Computed values

1. B₂O₆RhSr [R-3]: DFT (r2SCAN) volume-normalised absorption cross-section of a small spherical particle in water over 400–700 nm 5.9 μm²/μm³, volume-normalised absorption cross-section of a small spherical particle in water over 700–1350 nm 1.1 μm²/μm³
2. Al₂MgY₃ [P-3m1]: DFT (r2SCAN) volume-normalised absorption cross-section of a small spherical particle in water over 400–700 nm 13 μm²/μm³, volume-normalised absorption cross-section of a small spherical particle in water over 700–1350 nm 3.3 μm²/μm³
3. Mg₃Pt₂Zn₄ [P-3m1]: DFT (r2SCAN) volume-normalised absorption cross-section of a small spherical particle in water over 400–700 nm 26 μm²/μm³, volume-normalised absorption cross-section of a small spherical particle in water over 700–1350 nm 2.0 μm²/μm³
4. Al₄Au₄La₃ [Immm]: DFT (r2SCAN) volume-normalised absorption cross-section of a small spherical particle in water over 400–700 nm 25 μm²/μm³, volume-normalised absorption cross-section of a small spherical particle in water over 700–1350 nm 6.9 μm²/μm³